{"compound": "the reaction NH2* → NH* + H* on Ru(10-15) precovered with 8.9 NH per nm²", "system": "1.35 nm² cell", "method": "harmonic transition-state theory on RPBE//rev-vdW-DF2", "log10 k_f(200 °C) in s⁻¹": -3.5, "log10 k_f(300 °C) in s⁻¹": -0.4, "log10 k_f(400 °C) in s⁻¹": 1.8}
{"compound": "BHOC(CF3)(CHC(CF3)(O))* → BOC(CF3)(CHC(CF3)(O))* + H* on Rh(100)", "method": "harmonic transition-state theory on optB88-vdW//rev-vdW-DF2", "remark": "the same calculation in rev-vdW-DF2 missed its lab check on barriers", "log10 k_f(200 °C) in s⁻¹": 10.6, "log10 k_f(300 °C) in s⁻¹": 11.1, "log10 k_f(400 °C) in s⁻¹": 11.4, "log10 of the reverse rate constant in s⁻¹ at 300 °C, per site at unit coverages": 4.1}
{"compound": "reaction MoO2(acac)2* → MoO2(acac)* + acac* on Mo(110) precovered with 9.1 CO per nm²", "system": "1.75 nm² cell, acac: acetylacetonate", "method": "harmonic transition-state theory on rev-vdW-DF2", "remark": "this method missed its lab check on clean surfaces' barriers; DFT didn't follow the whole path; may be too fast, as any rise to the separated fragments isn't counted", "log10 k_f(200 °C) in s⁻¹": -1.2, "log10 k_f(300 °C) in s⁻¹": 1.4, "log10 k_f(400 °C) in s⁻¹": 3.2, "log10 of the unblocked reaction probability per gas-surface encounter at 300 °C (no blocking by the layer)": 0.0}
{"compound": "the reaction IrO(MeCp)* → IrO* + (MeCp)* on Ir(211)", "method": "harmonic transition-state theory on optB88-vdW//rev-vdW-DF2", "remark": "the same calculation in rev-vdW-DF2 missed its lab check on barriers; an adsorbate's ring lies on the surface, and has nearly left its metal", "log10 k_f(200 °C) in s⁻¹": 10.6, "log10 k_f(300 °C) in s⁻¹": 11.0, "log10 k_f(400 °C) in s⁻¹": 11.3}